DFT results

AgCd8Zn7Sn16Sb32 (No. 81) | r²SCAN+rVV10 | V/N 32.8 Å³/atom
Al2Si2O7 (No. 15), phosphorus interstitial (P_i) | r²SCAN, against HSE06's band edges | donor CTL below the CB minimum 3.70 eV | E_A − E_V 4.89 eV | distance of the deepest charge transition level from the closer band edge 3.49 eV